* 3C-SiC in #216, pair made of substitutional Al on the Si site and H at an interstitial site, 3C polytype, charge 0, Cs symmetry, local vibrational mode: the 3rd highest of 3, a bend or wag of H across its bond to C, in a phonon gap: DFT (r2SCAN) (remark: its lab check passed, but had no case like this) ω_harm 691 1/cm
* clean Si(001)-(2×1) surface, band of the O-H stretch of OH bonded to Si (one mode per cell) at the reacting site after the step H2O(g) → OH* + H* (at the two atoms of one dimer (bare Si and bare Ge)), in-plane cell area of 2.4 nm²: rev-vdW-DF2 (remark: the product may have lower forms) harmonic vibrational wavenumber ν̃ 3661 1/cm
* hydroxylated α-Al2O3(0001) surface with 15.3 bridging OH groups per nm², gain peak (mostly the symmetric C-H stretch of CH3 bonded to Si) in the infrared difference spectrum (after less before, reacting groups only, field normal to the surface, 20 cm-1 line width) of the step O-H* + O-SiMe2(NMe2)* → (O)2SiMe2* + HNMe2 (earlier: SiMe2(NMe2)2 binds at O-H and loses NMe2 as HNMe2), in-plane cell area of 1.4 nm²: r²SCAN+rVV10 (remark: such values missed their lab check in r2SCAN+rVV10; the product may have lower forms) harmonic vibrational wavenumber ν̃ 3009 1/cm
* hydroxylated (101) face of α-cristobalite SiO2 with 4.9 OH nm⁻² present as single silanols, band of the antisymmetric C-H stretch of CH3 bonded to N (the lower in wavenumber of 2 such; 5 modes per cell) at the reacting site after the step B-O-H* + Hf(NMe2)4 → B-O-Hf(NMe2)3* + HNMe2 (earlier: BCl3 binds at O-H and loses Cl as HCl, then H2O replaces the grafted group's Cl with OH, releasing HCl (twice)), in-plane cell area of 1.6 nm²: rev-vdW-DF2 (remark: such values missed their lab check in r2SCAN+rVV10; the product may have lower forms) mean harmonic wavenumber weighted by IR intensity 2902 1/cm
* clean a-InGaZnO4, band of the antisymmetric Zn-O stretch of O bonded to Al and two Zn (one mode per cell) at the reacting site after the step AlMe2* → AlMe* + Me* (earlier: AlMe3 monomer dissociates at its bond to Me), in-plane cell area of 1.2 nm²: r²SCAN+rVV10 (remark: such values missed their lab check in r2SCAN+rVV10; one small patch, and a learned potential made the glass; the product may have lower forms) harmonic vibrational wavenumber ν̃ 492 1/cm, harmonic frequency with H replaced by D 469 1/cm
* uncovered (111) face of iridium, band of the torsion of CH3 bonded to N (mixed with the skeletal bend at Ir bonded to 9 Ir and N; skeletal bend at N bonded to two C and two Ir; one mode per cell) at the reacting site after the step SiMe3* → SiMe2* + Me* (earlier: SiMe3(NMe2) dissociates at its bond to NMe2), in-plane cell area of 1.0 nm²: r²SCAN+rVV10 (remark: such values missed their lab check in r2SCAN+rVV10; the product may have lower forms) harmonic vibrational wavenumber ν̃ 332 1/cm, harmonic frequency with H replaced by D 299 1/cm
* monoclinic ZrO2 in #14, pair made of substitutional C on the O site and substitutional Ga on the Zr site, charge +2, at a 3-fold site of O, C1 symmetry, local vibrational mode: the 2nd highest of 2, mainly a stretch of O-C: RPBE at r²SCAN's lattice (remark: its lab check passed, but had no case like this) ω_harm 1161 1/cm
* wurtzite GaN, pair made of substitutional Al on the Ga site and the Ga vacancy, charge -3, C1 symmetry, local vibrational mode: the 2nd highest of 5 found about its light atoms, mostly of atoms other than the defect's Al: PBEsol at r²SCAN's lattice (remark: may lie within the host's longitudinal optical band) ω_harm 747 1/cm
* fluorite CaF2, pair made of substitutional O on the F site and the F vacancy, charge -1, C2v symmetry, local vibrational mode: the 2nd highest of 3: DFT (r2SCAN) ω_harm 468 1/cm, harmonic frequency ω with the defect oxygen atom labeled as ¹⁸O instead of ¹⁶O 453 1/cm
* amorphous HfO2 with a surface OH density of 6.7 nm⁻², band of the bend of OH bonded to two Hf (mixed with the antisymmetric Hf-O stretch of O bonded to two Hf; the 2nd highest in wavenumber of 4 such; 2 modes per cell) at the reacting site after the step O-H* + HfCl4 → O-HfCl3* + HCl, in-plane cell area of 1.2 nm²: rev-vdW-DF2 (remark: such values missed their lab check in r2SCAN+rVV10; one small patch, and a learned potential made the glass; the product may have lower forms) mean harmonic wavenumber weighted by IR intensity 803 1/cm
* OH/H-terminated AlN(10-10) (one OH on each surface Al, one H on each surface N), band of the Al-O stretch of OH bonded to Al (mixed with the motion of the slab's own bonds; 2 modes per cell) at the reacting site after the step O-H* + SiMe3(NMe2) → O-SiMe3* + HNMe2, in-plane cell area of 0.9 nm²: r²SCAN+rVV10 (remark: the product may have lower forms) mean harmonic wavenumber weighted by IR intensity 785 1/cm, harmonic frequency with H replaced by D 785 1/cm
* La2O3(0001) (hexagonal, hydroxylated, 10.0 OH/nm²), band of the bend of OH bonded to three La (mixed with the antisymmetric La-O stretch of OH bonded to three La; the 6th highest in wavenumber of 6 such; 6 modes per cell), in-plane cell area of 1.2 nm²: rev-vdW-DF2 (remark: such values missed their lab check in r2SCAN+rVV10; one of several forms of this termination) mean harmonic wavenumber weighted by IR intensity 409 1/cm
* bare Ru(0001), band of the C-C stretch of CH3 bonded to C (mixed with the rock of CH3 bonded to C; symmetric N-C stretch of CH bonded to two C and N; the 2nd highest in wavenumber of 4 such; one mode per cell) at the reacting site after the step SiH3(NiPr2) → SiH3* + NiPr2*, 1.0 nm² cell: DFT (PBEsol) (remark: such values missed their lab check in r2SCAN+rVV10; the product may have lower forms) harmonic vibrational wavenumber ν̃ 913 1/cm
* ordered Hf0.5Zr0.5O2 in #7, pair made of substitutional Si on the Hf site and an O self-interstitial, polar orthorhombic phase, Hf and Zr in alternate (001) planes, charge +2, at a 4-fold site of O, C1 symmetry, local vibrational mode: the 5th highest of 5, mainly a stretch of O-Si: DFT (r2SCAN) (remark: its lab check passed, but had no case like this; may lie within the host's longitudinal optical band) ω_harm 828 1/cm, ω_harm (defect ²⁸Si → ³⁰Si) 825 1/cm
* 2H-MoS2, pair made of substitutional O on the S site and substitutional Ti on the Mo site, 2H polytype, at the measured lattice, charge 0, Cs symmetry, local vibrational mode: the 4th highest of 4, mostly of atoms other than the defect's O, in a phonon gap: DFT (r2SCAN) (remark: its lab check passed, but had no case like this) ω_harm 271 1/cm
* uncovered (111) face of aluminum, band of the antisymmetric Si-C stretch of CH3 bonded to Si (mixed with the rock of CH3 bonded to Si; 2 modes per cell) at the reacting site before the step SiMe3* → SiMe2* + Me* (earlier: SiMe3(NMe2) dissociates at its bond to NMe2), in-plane cell area of 1.1 nm²: rev-vdW-DF2 (remark: such values missed their lab check in r2SCAN+rVV10) mean harmonic wavenumber weighted by IR intensity 657 1/cm
* zinc-blende InP in F-43m, B on In's site next to interstitial H, charge -1, C3v symmetry, local vibrational mode: the highest of 7 found about its light atoms, mainly a stretch of B-H: HSE06 at r²SCAN's lattice (remark: the defect has a further local mode, which wasn't calculated) harmonic frequency calculated in the 64-atom host supercell with one k-point 2412 1/cm
* rutile GeO2 in #136, pair made of substitutional Al on the Ge site and H at an interstitial site, charge 0, C1 symmetry, local vibrational mode: the highest of 4, mainly a stretch of O-H: RPBE at r²SCAN's lattice ω_harm 3254 1/cm
* uncovered (0001) face of cobalt, band of the bend of CH bonded to two C and two Co (the lower in wavenumber of 2 such; one mode per cell) at the reacting site after the step aniline → NHPh* + H* (aniline dissociates at a bond to H), in-plane cell area of 0.8 nm²: rev-vdW-DF2 (remark: such values missed their lab check in r2SCAN+rVV10; the product may have lower forms) harmonic vibrational wavenumber ν̃ 824 1/cm
* uncovered (110) face of molybdenum, band of the umbrella of CH3 bonded to C (mixed with the C-C stretch of CH2 bonded to C and Ru; scissor of CH2 bonded to C and Ru; the lower in wavenumber of 2 such; one mode per cell) at the reacting site after the step Ru(dmbd)(CO)3 → Ru(dmbd)(CO)2* + CO* (dmbd = 2,3-dimethylbutadiene), in-plane cell area of 1.1 nm²: r²SCAN+rVV10 (remark: such values missed their lab check in r2SCAN+rVV10; the product may have lower forms) harmonic vibrational wavenumber ν̃ 1353 1/cm, harmonic frequency with H replaced by D 1040 1/cm
* bare W(110), band of the bend of CH bonded to two C and W (mixed with the C-N stretch of NH bonded to C and two W; the 2nd highest in wavenumber of 7 such; 2 modes per cell) at the reacting site after the step aniline → NHPh* + H* (aniline dissociates at a bond to H), 1.1 nm² cell: r²SCAN+rVV10 (remark: such values missed their lab check in r2SCAN+rVV10; the product may have lower forms) mean harmonic wavenumber weighted by IR intensity 1114 1/cm, harmonic frequency with H replaced by D 952 1/cm
* zinc-blende ZnTe, pair made of substitutional Al on the Zn site and H at an interstitial site, charge 0, C3v symmetry, local vibrational mode: the highest of 3, mainly a stretch of Al-H: DFT (r2SCAN) ω_harm 1791 1/cm, harmonic frequency calculated in the 64-atom host supercell with one k-point 1773 1/cm, harmonic frequency with the defect's H replaced by D 1286 1/cm
* 2H-WS2 in P63/mmc, C on S's site next to N on S's site, 2H polytype, at the measured lattice, charge -1, C3v symmetry, local vibrational mode: the highest of 4, 2-fold degenerate: DFT (PBEsol) ω_harm 742 1/cm
* diamond-cubic Ge, pair made of substitutional Al and H at an interstitial site, at the measured lattice, charge 0, Cs symmetry, local vibrational mode: the 2nd highest of 5, a bend or wag of H across its bonds to Ge and Al: DFT (r2SCAN) (remark: the cell may be too small; less sure, as it changed much with one k-point) ω_harm 654 1/cm, harmonic frequency with the defect's H replaced by D 498 1/cm
* (0001) face of beta-Si3N4 carrying 6.0 NH2 sites and 6.0 NH sites per nm², band of the torsion of NH2 bonded to Si (mixed with the wag of NH2 bonded to Si; one mode per cell) at the reacting site before the step N-H* + N-Hf(NH2)3* → (N)2Hf(NH2)2* + NH3 (earlier: HfCl4 binds at N-H and loses Cl as HCl, then NH3 replaces the grafted group's Cl with NH2, releasing HCl (three times)), in-plane cell area of 1.5 nm²: r²SCAN+rVV10 (remark: such values missed their lab check in r2SCAN+rVV10) harmonic vibrational wavenumber ν̃ 722 1/cm
* zinc-blende GaP in #216, pair made of substitutional N on the P site and substitutional S on the P site, charge +1, Cs symmetry, local vibrational mode: the highest of 3: HSE06 at r²SCAN's lattice harmonic frequency calculated in the 64-atom host supercell with one k-point 512 1/cm